DFT results

Within r2SCAN meta-GGA, Y3Pt2 in R-3 is found to have a root-mean-square Fermi velocity of 1.67 10⁵ m/s.
NbIr2B2 in No. 144 was studied in r2SCAN meta-GGA, where its root-mean-square Fermi velocity equals 2.38 10⁵ m/s.
Within r2SCAN meta-GGA, La6B2C3Br3 in No. 10 is found to have a root-mean-square Fermi velocity of 3.83 10⁵ m/s and a ratio of the middle to the lowest plasma frequency of 3.0.
ordered VGa0.75Al2.25 in No. 25 was studied in r2SCAN meta-GGA, where its root-mean-square Fermi velocity equals 1.79 10⁵ m/s.
TaNi3 in P21/m was studied in r2SCAN meta-GGA, where its root-mean-square Fermi velocity equals 2.81 10⁵ m/s.
Th4Si3Te2 in No. 166 was studied in r2SCAN meta-GGA, where its root-mean-square Fermi velocity equals 4.82 10⁵ m/s and its ratio of the middle to the lowest plasma frequency equals 2.7.
SnTaS2 in P63/mmc was studied in r2SCAN meta-GGA, where its root-mean-square Fermi velocity equals 8.54 10⁵ m/s.
SrNi2P2 in No. 139 was studied in r2SCAN meta-GGA, where its root-mean-square Fermi velocity equals 5.12 10⁵ m/s.
Within r2SCAN meta-GGA, ScNb4C5 in No. 87 is found to have a root-mean-square Fermi velocity of 6.33 10⁵ m/s.
Within r2SCAN meta-GGA, eta-Fe2C is found to have a root-mean-square Fermi velocity of 3.19 10⁵ m/s and an excess of the majority spin's squared plasma frequency over the minority's of -1.9 eV².
orthorhombic Ba2YCu3O7 was studied in r2SCAN meta-GGA, where its root-mean-square Fermi velocity equals 3.74 10⁵ m/s.
Within r2SCAN meta-GGA, K2Rh3S6 in P-31m is found to have a root-mean-square Fermi velocity of 1.59 10⁵ m/s and a ratio of the middle to the lowest plasma frequency of 1.4.
Within r2SCAN meta-GGA, Mn3GeN in No. 140 is found to have a root-mean-square Fermi velocity of 3.72 10⁵ m/s and an excess of the majority spin's squared plasma frequency over the minority's of -0.1 eV².
Within r2SCAN meta-GGA, KRhBi in P4/nmm is found to have a root-mean-square Fermi velocity of 3.57 10⁵ m/s and a ratio of the middle to the lowest plasma frequency of 2.2.
Within r2SCAN meta-GGA, BaMgGa in No. 189 is found to have a root-mean-square Fermi velocity of 2.49 10⁵ m/s and a ratio of the middle to the lowest plasma frequency of 1.0.
Within r2SCAN meta-GGA, CaNi2Si in P63/mmc is found to have a root-mean-square Fermi velocity of 6.00 10⁵ m/s.